First-principles data

SrMgAuSn2 (space group I-4m2) was studied in r2SCAN, where its reflectance (450 nm) equals 48 %, its reflectance (550 nm) equals 50 %, its reflectance (633 nm) equals 45 % and its reflectance (650 nm) equals 45 %.

Within r2SCAN, tetragonal Mg3Zr (space group No. 123) is found to have a nearest neighbours (Mg–Mg) of 3.12 Å and a nearest neighbours (Mg–Zr) of 3.16 Å.

orthorhombic B2Hf2Zn (space group No. 65) was studied in r2SCAN, where its states at the Fermi level per eV per atom of its element (Hf 5d) equals 0.34, its states at the Fermi level per eV per atom of its element (Zn 3d) equals 0.010 and its states at the Fermi level per eV per atom of its element (B 2p) equals 0.078.

orthorhombic AuS2Y (space group No. 62) was studied in r2SCAN, where its hole mass (along b) equals 0.51 m_e and its hole mass (along c) equals 0.69 m_e.

rhombohedral lanthanum oxyfluoride was studied in r2SCAN, where its field gradient Vzz (La) equals 1.27 ×10²¹ V/m², its field gradient's asymmetry (La) equals 0.00, its quadrupole coupling size (La) equals 6.35 MHz, its highest NQR line (La) equals 1.36 MHz, its field gradient Vzz (O) equals -0.34 ×10²¹ V/m² and its field gradient's asymmetry (O) equals 0.00.

tetragonal Ru3Si2V (space group No. 123) was studied in r2SCAN, where its site moments (V) equals 1.11 μB.

Within r²SCAN+rVV10, monoclinic Rb2NaZn2H5C4O14 (space group No. 14) is found to have an energy above hull of 0.0 meV/atom, a cohesive energy of 4.76 eV/atom and a density of 3.29 g/cm³.

Within r2SCAN, hexagonal AgInZr (space group No. 194) is found to have a width of hyperbolic range of 0.00 eV and a mean interband ε2 from 800 to 2500 nm of 21.